Computed values

formula	symmetry	system	functional	remark	result
BaSrTe2	P4/mmm	(110) surface, 17.0 Å film	HSE06 hybrid DFT	-	calculated electronic band gap 2.44 eV
Sc₄CSn₂	No. 139	-	r²SCAN+D3(BJ)-ATM	-	formation energy per atom -0.91 eV atom⁻¹
cuprite copper(I) oxide	-	Ge atom occupying a Cu lattice site, 6.25% Ge	optB86b-vdW	doubtful	total magnetic moment per cell 0.333 Bohr magnetons; highest spin moment of any atom 0.061 Bohr magnetons
Ru₃Rh₂Co₅	No. 156	Fe atom occupying a Ru lattice site (site 3 of 3), 11.1% Fe	DFT (PBEsol)	doubtful	DOS near E_F (about ±0.4 eV) 1.163 states/eV per atom; spin polarization P close to the Fermi level -5.19 %; total magnetic moment per cell 16.87 Bohr magnetons; highest spin moment of any atom 1.998 Bohr magnetons
SnHgS₂ (112̄0) surface	No. 166	3.6 Å film	r2SCAN meta-GGA	-	mean distance to the closest neighbouring atom 2.654 Å; vertical distance between the film's topmost and bottommost nuclei 2.581 Å; minimum nearest-neighbour distance 2.411 Å
Ba₂SbAs₃P₂	No. 1	-	PET-OMAD-S (machine-learned potential)	-	K_0 38 GPa
Ga₆NP₃As₂	No. 6	-	PET-OMAD-S (machine-learned potential)	-	atomic volume 19.2 Å3/atom
Sr₂AgO₂Br	No. 166	-	LAK	-	calculated maximum gap around the Fermi energy 3.372 eV; calculated HOMO-LUMO gap 3.372 eV
CsRb₂ScF₆	No. 225	-	HSE06 hybrid DFT	-	calculated electronic band gap 7.69 eV
LaPd₆Bi	No. 123	Sn atom occupying a Bi lattice site, 1 in 4	PET-OMat-S (machine-learned potential)	-	substitution energy -1.10 eV
CaMnCl₆	-	neutral Mn antisite on the Cl site in a sheet, 32-atom cell	HISS	doubtful: a label or description may not fit the structure that was computed	calculated maximum gap around the Fermi energy 1.688 eV; calculated HOMO-LUMO gap 1.688 eV; total magnetic moment per cell 20 Bohr magnetons; highest spin moment of any atom 4.567 Bohr magnetons
CsKAgSb (110) surface	No. 40	7.7 Å film	r²SCAN+D3(BJ)	-	E_surf 0.51 J m⁻²